DFT results

LAK on r2SCAN geometries predicts that a Zn atom (bonded to 4 O; 2.57 Å from the defect) at an O vacancy holding two H (charge +2; as one H on metal and a hydroxyl; the missing O was bonded to 1 In and 3 Zn; nearest metals Zn at 1.9 Å, In at 1.9 Å, Zn at 2.0 Å, Zn at 3.1 Å and Zn at 3.2 Å) in low-density amorphous InGaZnO4 (4.75 g/cm³) (remark: such values missed their lab check; a learned potential made the glass) has a ⁶⁷Zn quadrupole coupling C_Q (eQV_zz/h) of 20.9 MHz.